Calculated properties

Crystal  Symmetry  Case  Method  Remark  E_f [eV per atom]  measured
calcium gallium antimonide (Ca4GaSb)  R-3m  -  optB88-vdW  doubtful: it includes the strain energy of another functional's geometry  -0.66  -
BCOs  P63mc  -  optB86b-vdW  doubtful: it includes the strain energy of another functional's geometry  0.50  -
rubidium copper bismuth bromide (Rb4CuBiBr3)  P-6m2  -  RPBE  -  -1.14  -
HfSi5N8  I-4  -  rev-vdW-DF2  doubtful: it includes the strain energy of another functional's geometry  -1.12  -
Bi2InS6Sb  -  2D sheet  r²SCAN+D3(BJ)  doubtful: it includes the strain energy of another functional's geometry  -0.46  -
B2 RuTa  Pm-3m  -  TPSS  doubtful: it includes the strain energy of another functional's geometry  -0.27  -
O6PbSrTiZr  F-43m  -  SevenNet-l3i5 (machine-learned potential)  -  -2.75  -
ordered Cd0.5Hg0.5S  P3m1  P3m1 site ordering, fraction of unlike pairs = 17%  PET-MAD-S 1.6+D3(BJ) (machine-learned potential)  -  -0.56  -
barium manganese germanide (BaMnGe)  P4/nmm  -  MACE-MPA-0 (machine-learned potential)  doubtful: it relaxed to a cell whose proportions differ from the given one's by over 8%  -0.28  -
As2Ga3Sb  P2/m  -  PBEsol  -  0.00  -
niobium manganese nitride (NbMnN)  I41md  -  PBEsol  -  -0.58  -
beryllium lead arsenide (BePbAs2)  R3m  -  revTPSS  -  0.09  -
cubic perovskite GeI3K  -  -  PBEsol  -  -0.93  -
zirconium molybdenum nitride (ZrMo2N3)  Immm  -  PBEsol  -  -0.85  -
lutetium indium gallium oxide (LuInGa2O6)  P-3m1  -  LAK  doubtful: it includes the strain energy of another functional's geometry  -2.62  -
NbN  I41md  -  PET-MAD-S 1.6 (machine-learned potential)  -  -1.34  NbN (ε, hexagonal, P63/mmc): formation enthalpy -234 kJ/mol, or -1.21 eV/atom